RPBE gives bulk diffusion of Bi in Cu (remark: the same calculation in r2SCAN missed its lab check) an excess energy of Bi on a substitutional site over the most favorable Bi configuration there of 0.00 eV and an excess energy of the Bi_Cu–V_Cu defect complex over the most favorable Bi state there of 0.49 eV.

PBEsol + harmonic transition-state theory on rescaled r²SCAN geometries and vibrations gives interstitial S diffusion in cubic AlRh (Pm-3m) (remark: not checked against measurements; the small cell strains the interstitial, raising its energy; the small cell strains the saddle, raising its energy; most of the impurity would be trapped at vacancies, so a measured diffusivity would be lower) a log10 diffusivity (m²/s, T = 100 °C) of -15.2, a log10 diffusivity (m²/s, T = 400 °C) of -11.5, a log10 diffusivity (m²/s, T = 800 °C) of -9.8, an effective activation energy of diffusivity, −kB d(ln D)/d(1/T), at 400 °C of 0.61 eV and a log₁₀ of the diffusivity prefactor in m²/s at 400 °C of -6.9.

rev-vdW-DF2 gives CH3O/Ir(111) with 3.1 acac nm⁻² preadsorbed (1.61 nm² cell, acac: acetylacetonate) (remark: the layer has a lower arrangement that the search missed; the search may have missed a lower arrangement of the layer) a closest O(ads)–Ir(surf) contact of 2.04 Å, a longest C–H bond in the adsorbed species of 1.12 Å and a carbon–oxygen bond length in the adsorbate of 1.38 Å.

B2GP-PLYP-D3(BJ)//ωB97X-D3(BJ) gives gaseous AsCl2(OiPr) (name: dichloro(isopropoxy)arsine) (remark: not checked against measurements; the ion is at best metastable) an adiabatic ionization energy (AIE) of 9.69 eV.